Simulation summary

PBE+D4 predicts that BaCa5 (space group C2/m) (remark: doubtful: it includes the strain energy of another functional's geometry) has a formation enthalpy of 0.02 eV/atom.
PBE+D3(BJ) gives In3Se2S (space group Cm, no. 8) an average layer-to-layer distance of 8.194 Å.